Calculations on the reaction CH3NH* → CH3N* + H* on Ni-terminated δ-Ni2Si(100) (axes b < a < c) with optB88-vdW//rev-vdW-DF2 (remark: not checked against measurements) yield an energy change of the surface reaction, each species adsorbed on its own of 0.52 eV. With RPBE//rev-vdW-DF2, we obtain for the surface reaction C$_2$H$_4$(ads) + O(ads) → CH$_2$CH(ads) + OH(ads) on Ru(10$\bar{1}$5) (remark: not checked against measurements) an energy change of the surface reaction, each species adsorbed on its own of 0.64 eV. With r²SCAN+rVV10, we obtain for the reaction O-H* + Mo(NtBu)2(NMe2)2 → O-Mo(NtBu)2(NMe2)* + HNMe2 (Mo(NtBu)2(NMe2)2 = bis(tert-butylimido)bis(dimethylamido)molybdenum) at a full inhibitor layer of bis(dimethylamino)dimethylsilane (bound by SiMe2(NMe2)2 + H* → SiC4H12N* + C2H7N; 2.1 per nm²) on amorphous SiO2 with 4.1 OH per nm² (1.45 nm² cell) (remark: not checked against measurements; one patch of a glass that a learned potential made; the slab has a lower form) an energy change of reaction from isolated reactants to adsorbed products of -0.40 eV and a net reaction energy with reactants and products at infinite separation of 0.19 eV. Calculations on CH$_2$C(O)CHCCH* → CH$_2$C(O)CHC* + CH* on Mo(110) with r²SCAN+rVV10//rev-vdW-DF2 (remark: not checked against measurements) yield an energy change of the surface reaction, each species adsorbed on its own of -0.41 eV. Calculations on the reaction Rh(CH3CH(CH2)CH3)F* → RhF* + CH3CH(CH2)CH3* on Al/Rh-terminated RhAl(110) with RPBE//rev-vdW-DF2 (remark: this method puts whole depositions too far uphill) yield an energy change of the surface reaction, each species adsorbed on its own of 0.44 eV. With rev-vdW-DF2, we obtain for the reaction Zn(C2H5)* → Zn* + C2H5* on W(110) (remark: this method puts whole depositions too far uphill) an energy change of the surface reaction, each species adsorbed on its own of -0.72 eV. With optB88-vdW//rev-vdW-DF2, we obtain for the reaction Cu(hfac)(cod)* + O* → Cu(CF3C(O)CC(CF3)O)(cod)* + OH* on Cu(111) (cod: 1,5-cyclooctadiene, hfac: hexafluoroacetylacetonate) (remark: this method puts whole depositions too far uphill) an energy change of the surface reaction, each species adsorbed on its own of -0.16 eV. Calculations on the dehydrogenation of H$_2$O* to OH* by adsorbed N,N'-dimethylacetamidinate to form the adsorbed amidine on Rh(111) (HMe-amd: N,N'-dimethylacetamidine, Me-amd: N,N'-dimethylacetamidinate) with RPBE//rev-vdW-DF2 (remark: not checked against measurements) yield an energy change of the surface reaction, each species adsorbed on its own of 0.59 eV. Calculations on the reaction Ti(CH3CH(CH2)CH3)(N(CH3)2)2Cl* + H* → Ti(N(CH3)2)2Cl* + CH3CH(CH3)CH3* on Al-terminated Al3Ti(110) with optB88-vdW//rev-vdW-DF2 (remark: this method puts whole depositions too far uphill) yield an energy change of the surface reaction, each species adsorbed on its own of -1.01 eV. With optB88-vdW//r²SCAN+rVV10, we obtain for the reaction N-H* + Hf(NMe2)4 → N-Hf(NMe2)3* + HNMe2 (Hf(NMe2)4 = tetrakis(dimethylamido)hafnium) at a full inhibitor layer of HCOOH (bound by HCOOH + NH2* → CHO2* + NH3; 4.3 per nm²) on a-Si$_3$N$_4$ with an areal density of 4.3 per nm² for NH$_2$ and 4.3 per nm² for NH (1.16 nm² cell) (remark: not checked against measurements; its edge-sharing tetrahedra may be unusually reactive; one patch of a glass that a learned potential made; the slab has a lower form) an energy change of reaction from isolated reactants to adsorbed products of -1.46 eV. Calculations on the reaction Ir(acac)* → Ir(CH3C(O)CC(CH3)O)* + H* on Ir(111) (acac: acetylacetonate) with optB88-vdW//rev-vdW-DF2 (remark: this method puts whole depositions too far uphill) yield an energy change of the surface reaction, each species adsorbed on its own of -0.10 eV. With r²SCAN+rVV10//rev-vdW-DF2, we obtain for the reaction CH3CH2CHC* → CH3CHCHC* + H* on Si-terminated CoSi2(111) (remark: not checked against measurements) an energy change of the surface reaction, each species adsorbed on its own of -0.11 eV. With RPBE//rev-vdW-DF2, we obtain for Co(PF$_3$)$_4$(a) → Co(PF$_3$)$_3$(a) + PF$_3$(a), CoAl(110), Al/Co termination (remark: this method puts whole depositions too far uphill) an energy change of the surface reaction, each species adsorbed on its own of -1.92 eV.